First-principles data

Crystal, Symmetry, Case, Method, Remark, Result
Ge₂Si₃, C2/c, -, DFT-LDA, doubtful: it includes the strain energy of another functional's geometry, E_form 0.01 eV per atom
hexagonal UPt₃, -, -, MVS, -, net magnetization 0.50 Bohr magnetons per atom
SrAgCuGe2, F222, -, r2SCAN meta-GGA, -, bulk modulus 75 GPa
YIrSi(010) slab, Pnma, 6.3 Å film, DFT-LDA, -, DOS within ~0.2 eV of EF 0.602 states/eV per atom